The (O<sub>i</sub>–O<sub>i</sub>) defect complex in monoclinic O<sub>2</sub>Zr (in its lowest form at each charge) was studied in HSE06 (remark: not checked against measurements), where its transition level above valence band (+2/+1) equals 1.24 eV, its pressure coefficient of the transition level's height above the valence band (+2/+1) equals 0 meV/GPa and its pressure coefficient of the transition level's depth below the conduction band (+2/+1) equals -4 meV/GPa.

Within CCSD(T)//PBE0-D3(BJ), the gas-phase reaction GaEt3(OH2) → GaEt3 + H2O is found to have a bond dissociation enthalpy at 298 K of 37.5 kJ/mol.